When CrSeBr [Pmmn] (transition: Curie) is calculated with r²SCAN+rVV10 fit to orders, mean field, the mean-field Curie temperature by the fit to orders is 336 K.
When tetragonal YIrC [#131] is calculated with DFT (LDA), the volume is 15.7 Å³/atom.
When orthorhombic Zn2Si2As3P [#42] is calculated with DFT-r2SCAN, the calculated least direct gap is 0.66 eV.
When tetragonal BaB2C2 [#140] is calculated with DFT-r2SCAN, the volume is 13.3 Å³/atom.